DFT results

When the etch step (*O)2SiF2 + HBr(g) → (*O)SiBrF2 + *OH (HBr breaking the Si-O back bond; once the site has reacted with 1 HF) on α-cristobalite SiO2(101) with 4.9 single silanols per nm² (1.63 nm² cell) is calculated with HSE06-D3(BJ)//r2SCAN+rVV10 with a CCSD(T) cluster correction (remark: not checked against measurements), the adsorption energy before reaction (negative if bound) is -0.43 eV and the reaction energy (from the separated reactants to the product) is 0.37 eV.
When the etch step (*Si)GeH2(OH) + H2O(g) → *SiH + GeH2(OH)2(g) (H2O breaking the last Ge-Si back bond) on H/Si(111) at a coverage of one H on every top-layer Si atom (1.15 nm² cell) is calculated with HSE06-D3(BJ)//r2SCAN+rVV10 (remark: not checked against measurements; the reference surface relaxed to a lower form), the adsorption energy before reaction (negative if bound) is -0.35 eV, the reaction energy (from the separated reactants to the separated products) is 0.34 eV, the reaction energy (from the separated reactants to the adsorbed products, before desorption) is 0.09 eV and the desorption energy of the gaseous product is 0.25 eV.